Calculated properties

compound & system & functional & remark & activation energy from the adsorbed state [eV] \\
\hline
α-cristobalite SiO2(101) with 4.9 single Si-OH groups per nm² & reaction O-SiH3* + H2O2 → O-SiH2(OH)* + H2O (oxidant's insertion; following O-H* + SiH3(NiPr2) → O-SiH3* + HNiPr2; the grafted Si is bonded to one O of the surface), periodic surface cell, 1.63 nm² & r2SCAN+rVV10 & not checked against measurements & 0.68 \\